DFT results

hexagonal niobium(IV) selenide [No. 194] was studied in SevenNet-l3i5 (machine-learned potential) (remark: doubtful: it includes the strain energy of another functional's geometry), where its formation energy equals -0.8 eV per atom.
tetragonal SrMgSnZrO₆ [No. 82] was studied in r2SCAN, where its formation energy equals -2.8 eV per atom.
Within SevenNet-l3i5 (machine-learned potential), rhombohedral Mg₂TiGeO₆ [No. 146] is found to have a formation energy of -2.5 eV per atom.
triclinic Ta₂Nb₂As₃P [No. 1] was studied in LAK (remark: doubtful: it includes the strain energy of another functional's geometry), where its formation energy equals -0.7 eV per atom.
orthorhombic AlGa₃As₂N₂ [No. 42] was studied in PBE, where its formation energy equals -0.3 eV per atom.
orthorhombic In₄Al₄As₃PBi₄ [No. 44] was studied in PET-OMat-S (machine-learned potential), where its formation energy equals -0.1 eV per atom.
rhombohedral cadmium dichloride [No. 166] was studied in PET-MAD-S 1.6+D3(BJ) (machine-learned potential), where its formation energy equals -1.4 eV per atom. In the lab, it shows a formation enthalpy of -391.5 kJ/mol (C19, 298.15 K).
trigonal Mg₃Li₂Au [No. 164] was studied in MACE-MPA-0 (machine-learned potential), where its formation energy equals -0.3 eV per atom.
A two-dimensional crystal of monoclinic HfPtS₄ [No. 10] (1L) was studied in PET-OMat-S (machine-learned potential) (remark: doubtful: it includes the strain energy of another functional's geometry), where its formation energy equals -0.9 eV per atom.
trigonal HfTa₂C₃ [No. 164] was studied in LDA (remark: doubtful: it includes the strain energy of another functional's geometry), where its formation energy equals -0.8 eV per atom.
hexagonal HfZrVRe₃ [No. 186] was studied in PBE, where its formation energy equals -0.4 eV per atom.
tetragonal Al₅P₄As [No. 82] was studied in revPBE (remark: doubtful: it includes the strain energy of another functional's geometry), where its formation energy equals -0.6 eV per atom.